PET-OMat-S (machine-learned potential) run on trigonal Fe₂Si₃ (P3̄m1), neutral vacant Si site (6-fold site), 30-atom cell, Si-rich growth conditions finished: formation energy = 2.0 eV
SevenNet-0+D3(BJ) (machine-learned potential) run on trigonal HfLi₂Br₆ (P3̄1m), neutral vacant Li site, 27-atom cell, chemical potentials of the pure elements finished: formation energy = 2.9 eV
hybrid DFT (HSE06) run on hexagonal Ti₅Si₃O (P6₃/mcm), neutral vacant O site, 36-atom cell, chemical potentials of the pure elements (remark: doubtful: it includes the strain energy of another functional's geometry) finished: formation energy = 4.7 eV
TM run on rhombohedral Ir₂K₃O₆ (R3̄), neutral vacant Ir site (site 2 of 3), 44-atom cell, chemical potentials of the pure elements (remark: doubtful: it includes the strain energy of another functional's geometry) finished: formation energy = 3.0 eV